hydroxylated bixbyite In2O3(111), with 3.4 bridging OH per nm², Cl atom (in Cl3Hf; bonded to Hf; accepting an H bond from O; one of 2 alike) of reacted HfCl4 (split into Cl3Hf (on In and O) and Cl (on In)), coverage 0.56 per nm²; r²SCAN+rVV10 (remark: other products may be lower); Cl-Hf bond distance 2.40 Å; H···A hydrogen-bond length (accepted from O) 2.43 Å; height h above the top non-H atom of the adsorbate-free slab 2.0 Å
uncovered (110) face of tantalum, Cl atom (bonded to Hf, and to Ta of the surface; one of 2 alike) of intact adsorbed HfCl4, coverage = 0.81/nm2; r²SCAN+rVV10 (remark: partly dissociated, with a bond stretched by over 18%); Cl-Hf bond distance 2.47 Å; Cl–Ta(surf) bond length 2.59 Å; height h above the top non-H atom of the adsorbate-free slab 2.8 Å
hydroxylated hexagonal La2O3(0001) (10.0 OH/nm²), Cl atom (bonded to Hf; accepting an H bond from O) of intact adsorbed HfCl4, coverage = 0.83/nm2; r²SCAN+rVV10 (remark: one of several forms of this termination; the surface is metastable, as it has a lower form; a bond of the surface opens); Cl-Hf bond distance 2.43 Å; H···A hydrogen-bond length (accepted from O) 2.18 Å; height h above the top non-H atom of the adsorbate-free slab 2.4 Å
OH-terminated m-HfO2(001) (7.6 bridging OH nm⁻²), Cl atom (in ClHf; bonded to Hf) of the adsorbed product of the step O-H* + (O)2HfCl2* → (O)3HfCl* + HCl (earlier: HfCl4 binds at O-H and loses Cl as HCl, then the grafted group loses Cl as HCl to another O-H), coverage = 0.95/nm2; r²SCAN+rVV10 (remark: the product may have lower forms); Cl-Hf bond distance 2.36 Å; height h above the top non-H atom of the adsorbate-free slab 3.2 Å